DFT-r2SCAN gives cubic YPd₄Sn₁₂ in #204 an energy of formation of -0.28 eV per atom.
r2SCAN+U predicts that monoclinic AgFeSi₂O₆ in #15 has an energy of formation of -2.31 eV per atom.
DFT-r2SCAN gives orthorhombic ZrPdZn₂ in #59 an energy of formation of -0.48 eV per atom.
r2SCAN+U gives rhombohedral Mg₂FeTaO₆ in #146 an energy of formation of -2.79 eV per atom.
DFT-r2SCAN predicts that orthorhombic YZrAu₆ in #25 has an energy of formation of -0.65 eV per atom.
r2SCAN+U gives V4OF11 in P1 an energy of formation of -3.12 eV per atom.
DFT-r2SCAN gives monoclinic La₂NiGe₂ in #12 an energy of formation of -0.80 eV per atom.
r2SCAN+rVV10 predicts that tetragonal Hg₂PaCl₅ in #139 has an energy of formation of -1.55 eV per atom.
DFT-r2SCAN gives tetragonal Sr₂TaIr₄Ge₃ in #115 an energy of formation of -0.65 eV per atom.
DFT-r2SCAN gives Li2CeSe2S in Cmmm an energy of formation of -1.67 eV per atom.
DFT-r2SCAN gives orthorhombic Ca₅Pd₂Ag₂ in #64 an energy of formation of -0.43 eV per atom.
DFT-r2SCAN predicts that orthorhombic Ba₃(BH₄)₃(BO₃) in #36 has an energy of formation of -1.11 eV per atom.
DFT-r2SCAN gives Ga3Pu(BO3)4 in C2 an energy of formation of -2.54 eV per atom.
DFT-r2SCAN predicts that triclinic Co₇Al₁₂ in #2 has an energy of formation of -0.39 eV per atom.
r2SCAN+rVV10 gives triclinic C₈H₁₀FeO₄ in #2 an energy of formation of -0.49 eV per atom.
DFT-r2SCAN predicts that orthorhombic Y₄RhPt₃ in #25 has an energy of formation of -1.21 eV per atom.
r2SCAN+rVV10 gives triclinic BaAg₂SnTeS₃ in #1 an energy of formation of -0.83 eV per atom.
r2SCAN+rVV10 predicts that C11H12Cl4CuN2 in C2/c has an energy of formation of -0.20 eV per atom.
DFT-r2SCAN predicts that V4SnC2Se in P-6m2 has an energy of formation of -0.52 eV per atom.
DFT-r2SCAN predicts that orthorhombic RuS₂ in #58 has an energy of formation of -0.67 eV per atom. As measured, RuS2 (Pa-3) has a formation enthalpy of -0.679 eV/atom (298 K).
r2SCAN+rVV10 predicts that monoclinic CsCdInAs₂ in #12 has an energy of formation of -0.46 eV per atom.
DFT-r2SCAN predicts that tetragonal La₂Rh₄GaSb₃ in #115 has an energy of formation of -0.95 eV per atom.
r2SCAN+rVV10 predicts that Fr2LiAlAs2 in Ibam has an energy of formation of -0.76 eV per atom.
r2SCAN+rVV10 predicts that tetragonal BiOS in #139 has an energy of formation of -0.92 eV per atom.